Computed values

- (110)-oriented intermetallic Rh₃PtAl₄ surface (space group No. 123), film thickness 6.2 Å: PBEsol E_vac − E_F 4.90 eV
- iridium germanide (Ir₃Ge) (space group No. 140), (101) facet, film thickness 8.8 Å: r²SCAN+SOC E_vac − E_F 5.00 eV
- molybdenum platinum carbide (Mo₂PtC) (space group No. 164), (101̄0) facet, film thickness 5.0 Å: PBEsol E_vac − E_F 4.37 eV
- (100)-oriented intermetallic IrPdZnSn surface (space group No. 119), film thickness 12.4 Å: PBEsol E_vac − E_F 4.65 eV
- (110)-oriented intermetallic Ca₂In₂Bi₃ surface (space group No. 12), film thickness 8.7 Å: HSE03 E_vac − E_F 3.85 eV
- intermetallic Sr₅Sn₂, slab model of the (001) surface, approximately 8 Å thick, with In on the outermost Sn sites: PBEsol E_vac − E_F 2.95 eV
- (110)-oriented Ta₂CN surface (space group No. 36), film thickness 4.1 Å: HSE06 E_vac − E_F 2.94 eV
- (112̄0)-oriented intermetallic Ta₂W₃Mo₄ surface (space group No. 164), film thickness 4.5 Å: r²SCAN+SOC E_vac − E_F 4.51 eV
- (010)-oriented intermetallic BaCu₂Al surface (space group No. 59), film thickness 10.4 Å: r²SCAN E_vac − E_F 3.27 eV
- copper gallium germanide (CuGaGe) (space group No. 216), (110) facet, film thickness 10.2 Å: PBEsol+D3 E_vac − E_F 4.56 eV
- zirconium titanium selenide (ZrTiSe₄), two-dimensional (2D) nanosheet: PBEsol E_vac − E_F 5.35 eV
- palladium platinum germanide (PdPtGe) (space group No. 186), (101̄0) facet, film thickness 7.1 Å: r²SCAN+SOC E_vac − E_F 4.61 eV
- intermetallic Ca₃Mg₂Al₇, slab model of the (100) surface, about 14 Å thick, orientation given in the ordered crystal's axes, with cadmium in place of the outermost aluminum: LDA (remark: doubtful: a label or description may not fit the structure that was computed) E_vac − E_F 3.57 eV
- (001)-oriented intermetallic RhPt₂Pd₈ surface (space group No. 12), film thickness 17.7 Å: PBEsol E_vac − E_F 5.01 eV
- (010)-oriented Sc₅AsSe₅ surface (space group No. 12), film thickness 8.1 Å: PBEsol E_vac − E_F 3.66 eV
- Nb2Se (space group C2/m), (100) surface, 20.8 Å film: PBEsol E_vac − E_F 3.97 eV
- BaRhPtIn2 (space group P4/nmm), (100) surface, 4.6 Å film: HSE06 E_vac − E_F 3.20 eV
- (110)-oriented intermetallic TaNi₄Al₅ surface (space group No. 123), film thickness 6.0 Å: HSE12s E_vac − E_F 4.69 eV
- scandium ruthenium phosphide (Sc₆RuP₂) (space group No. 189), (101̄0) facet, film thickness 6.2 Å: MGGAC E_vac − E_F 2.90 eV
- (101̄0)-oriented NiAs-type niobium monosulfide surface, film thickness 8.5 Å: HSE06 E_vac − E_F 4.16 eV
- Rh3Cu7 (space group C2/m), (110) surface, 14.1 Å film: HSE06 E_vac − E_F 4.62 eV
- hafnium platinum aluminum germanide (Hf₃PtAl₃Ge₂) (space group No. 189), (101̄0) facet, film thickness 11.7 Å: SG4 E_vac − E_F 3.64 eV
- (112̄0)-oriented intermetallic La₃Pd₂Ag surface (space group No. 167), film thickness 3.8 Å: PBEsol (remark: doubtful: the cell's symmetry or starting geometry may have kept it from a lower structure) E_vac − E_F 2.69 eV
- (001)-oriented intermetallic YNiIn₂ surface (space group No. 63), film thickness 7.3 Å: PBEsol E_vac − E_F 4.00 eV
- (110)-oriented intermetallic BaCa surface (space group No. 129), film thickness 9.9 Å: HSE06 E_vac − E_F 2.43 eV
- zirconium germanide (Zr₂Ge), slab model of the (100) surface, approximately 10 Å thick, with Hf on the outermost Zr sites: HISS E_vac − E_F 3.91 eV
- RhSn2 (space group I4/mcm), (101) surface, 10.6 Å film: HISS E_vac − E_F 4.55 eV
- (100)-oriented marcasite-type osmium ditelluride surface, film thickness 15.8 Å: HISS E_vac − E_F 4.69 eV
- (100)-oriented intermetallic TiCo₅ surface (space group No. 65), film thickness 3.5 Å: BEEF-vdW (remark: doubtful) E_vac − E_F 4.37 eV
- TiRuFeGe (space group F-43m), (110) surface, 6.2 Å film: LDA (remark: doubtful) E_vac − E_F 4.79 eV
- (110)-oriented intermetallic Y₅RuCu₄ surface (space group No. 123), film thickness 9.6 Å: r²SCAN E_vac − E_F 3.38 eV
- CaCo2SiP (space group I4mm), (100) surface, 5.7 Å film: r²SCAN+rVV10 E_vac − E_F 3.94 eV